zb-ZnO:Li,B with Li on 25% and B on 25% of cation sites, stress-free, one quasi-random Zn24Li12B12O48 cell | r2SCAN (remark: not checked against measurements) | energy relative to the wurtzite phase 11.3 meV per formula unit
calcium- and oxygen-doped cubic rocksalt Al₀.₇₅Sc₀.₂₅N (4.17% of cation sites and 4.17% of anion sites, respectively), stress-free, one quasi-random Al34Sc12Ca2N46O2 cell | PBEsol (remark: the same calculation in r2SCAN+rVV10 missed its lab check) | energy relative to the wurtzite phase 102.8 meV per formula unit
zinc and silicon co-doped Al₀.₇₅Sc₀.₂₅N, hexagonal BN-like polymorph with planarity enforced, 4.17% and 4.17% of cation sites respectively, stress-free, one quasi-random Al32Sc12Si2Zn2N48 cell | r2SCAN (remark: not checked against measurements) | energy relative to the wurtzite phase 140.2 meV per formula unit
zb-Al₀.₇₅Sc₀.₂₅N:Zn,Hf with Zn on 2.08% and Hf on 2.08% of cation sites, stress-free, one quasi-random Al34Sc12HfZnN48 cell | r²SCAN+rVV10 (remark: not checked against measurements) | energy relative to the wurtzite phase 106.0 meV per formula unit